{"compound": "low-cristobalite SiO₂ (101) facet terminated by single silanols at 4.9/nm²", "system": "surface O atom (bonded to Si, and to Al of the adsorbate; 0.4 Å below the adsorbate-free surface's top heavy atom) beside the adsorbed product of the step O-AlCl2* + H2O → O-AlCl(OH)* + HCl (earlier: AlCl3 monomer binds at O-H and loses Cl as HCl), coverage 0.61 per nm²", "method": "r²SCAN ΔSCF on r²SCAN+rVV10 geometries", "remark": "its lab check passed, but had no case like this; the product may have lower forms", "O 1s core ionization energy (relative to the vacuum level of the surface with no adsorbate, calibrated using one experimental peak) [eV]": 537.09, "binding energy offset of the oxygen 1s photoemission peak from the substrate's own peak [eV]": -0.88, "O 1s XPS shift due to initial-state effects, measured from the substrate's own peak [eV]": -0.87, "final-state relaxation term in BE(O 1s) − BE(substrate O 1s) [eV]": -0.01}
{"compound": "hydroxylated α-Al2O3(1-102), with 4.1 terminal OH and 4.1 bridging OH per nm²", "system": "surface O atom (bonded to H and Al, and to Hf of the adsorbate; 0.1 Å above the adsorbate-free surface's top heavy atom; one of 2 alike) beside the adsorbed product of the step O-H* + HfCl4 → O-HfCl3* + HCl, coverage 0.82 per nm²", "method": "PBEsol ΔSCF on r²SCAN+rVV10 geometries", "remark": "its lab check passed, but had no case like this; the product may have lower forms", "O 1s core ionization energy (relative to the vacuum level of the surface with no adsorbate, calibrated using one experimental peak) [eV]": 537.10, "binding energy offset of the oxygen 1s photoemission peak from the substrate's own peak [eV]": 1.24}
{"compound": "HfO₂(1̄11) (monoclinic, hydroxylated, 2.3 terminal OH nm⁻² + 2.3 bridging OH nm⁻²)", "system": "surface O atom (bonded to H and 2 Hf; 0.3 Å below the adsorbate-free surface's top heavy atom) beside intact adsorbed SF6, coverage 0.76 per nm²", "method": "HSE06 ΔSCF on r²SCAN+rVV10 geometries", "remark": "its lab check passed, but had no case like this", "O 1s core ionization energy (relative to the vacuum level of the surface with no adsorbate, calibrated using one experimental peak) [eV]": 536.30, "binding energy offset of the oxygen 1s photoemission peak from the substrate's own peak [eV]": 1.11}